Computed values

* C impurity atom in an interstitial site of the asymmetric 33.6° Σ33 (-2 -13 5)/(-3 -3 2) GB in bcc Mo, site ranked 40 of 76 from the most stable by a learned potential, 0.72 solute atoms per nm²: r²SCAN (remark: not checked against measurements) segregation energy from its most stable site in bulk Mo (negative if bound) -1.02 eV